DFT results

HSE06 on r2SCAN geometries gives a Ga atom (neighbours O at 1.85, 1.88, 1.90 and 1.94 Å; nearest metal Ga at 2.87 Å; 3.09 Å from the defect) at interstitial H (charge +1; as a hydroxyl; nearest metals Ga at 2.4 Å, Zn at 2.5 Å, Ga at 3.0 Å, Ga at 3.1 Å and Ga at 3.2 Å) in a-GaZnO (Ga:Zn = 5:1) (remark: such values missed their lab check; a learned potential made the glass) a NQCC C_Q for Ga-71 of 33.8 MHz and a η_Q of 0.14. DFT-r2SCAN predicts that a Ga atom (bonded to 5 O; to 6 O without the defect; 3.25 Å from the defect) at an O vacancy holding one H (charge -1; as H on metal; the missing O was bonded to 1 In, 2 Ga and 1 Zn; nearest metals Zn at 2.1 Å, In at 2.2 Å, Ga at 2.2 Å, Ga at 2.8 Å and Zn at 3.1 Å) in amorphous indium gallium zinc oxide with an atomic ratio of In:Ga:Zn = 1:4:1 (remark: such values missed their lab check; a learned potential made the glass; it may ionize in a larger cell; metals trap two of the electrons, and in HSE06 such forms are almost never as stable as charge +1) has a NQCC C_Q for Ga-71 of 17.4 MHz and a η_Q of 0.68. LAK on r2SCAN geometries gives a Ga atom (bonded to 4 O; 3.69 Å from the defect) at an O vacancy with one H 3.8 Å away (charge -1; as H on metal; the missing O was bonded to 3 Ga; the metals nearest to the vacant site are Ga at 1.4 Å, In at 2.1 Å, Zn at 2.4 Å, Ga at 3.3 Å and Ga at 3.4 Å) in amorphous indium gallium zinc oxide with an atomic ratio of In:Ga:Zn = 1:3:2 (remark: such values missed their lab check; a learned potential made the glass; metals trap two of the electrons, and in HSE06 such forms are almost never as stable as charge +1; the sign means little, as η is near 1) a NQCC C_Q for Ga-71 of -9.8 MHz. HSE06 on r2SCAN geometries gives a Ga atom (bonded to 4 O; 3.09 Å from the defect) at an O vacancy (charge +2; the missing O was bonded to 3 Ga; nearest metals Ga at 2.3 Å, Ga at 2.4 Å, Ga at 2.7 Å, Zn at 2.9 Å and Ga at 3.1 Å) in a-GaZnO (Ga:Zn = 2:1) (remark: such values missed their lab check; a learned potential made the glass; includes a lasting rearrangement of the glass) a NQCC C_Q for Ga-71 of 15.4 MHz. HSE06 on r2SCAN geometries gives a Ga atom (bonded to 4 O; 3.41 Å from the defect) at an O vacancy holding one H (charge -1; as H on metal; the missing O was bonded to 1 In and 2 Ga; nearest metals Ga at 1.8 Å, In at 2.1 Å, Ga at 2.1 Å, Ga at 3.4 Å and Ga at 3.6 Å) in a-InGaO (In:Ga = 1:5) (remark: such values missed their lab check; a learned potential made the glass; metals trap two of the electrons, and in HSE06 such forms are almost never as stable as charge +1) a NQCC C_Q for Ga-71 of -22.5 MHz. HSE06 on r2SCAN geometries predicts that a Ga atom (bonded to 4 O; 3.42 Å from the defect) at an O vacancy holding one H (charge +1; as H on metal; the missing O was bonded to 1 Ga and 3 Zn; nearest metals Zn at 1.7 Å, Zn at 2.0 Å, Ga at 2.1 Å, Zn at 2.9 Å and Ga at 3.4 Å) in a-GaZnO (Ga:Zn = 1:1) (remark: such values missed their lab check; a learned potential made the glass) has a NQCC C_Q for Ga-71 of 13.7 MHz. LAK on r2SCAN geometries predicts that a Ga atom (bonded to 5 O; 3.60 Å from the defect) at an O vacancy (charge 0; the missing O was bonded to 3 Ga; nearest metals Ga at 1.6 Å, Ga at 1.7 Å, Ga at 1.8 Å, Ga at 3.2 Å and Ga at 3.4 Å) in Ga2O3 (amorphous) (remark: such values missed their lab check; a learned potential made the glass) has a NQCC C_Q for Ga-71 of -13.2 MHz. HSE06 on r2SCAN geometries gives a Ga atom (with a share of the trapped electrons; neighbours O at 1.85, 1.95 and 1.95 Å; nearest metal Ga at 2.46 Å; 6.24 Å from the defect) at interstitial H (charge -1; as a hydroxyl; nearest metals In at 2.7 Å, In at 2.9 Å, Ga at 3.1 Å, Ga at 3.2 Å and In at 3.2 Å) in amorphous indium gallium zinc oxide with an atomic ratio of In:Ga:Zn = 1:2:1 (remark: such values missed their lab check; a learned potential made the glass; metals trap two of the electrons, and in HSE06 such forms are almost never as stable as charge +1; includes a lasting rearrangement of the glass) a NQCC C_Q for Ga-71 of -26.0 MHz and a η_Q of 0.78.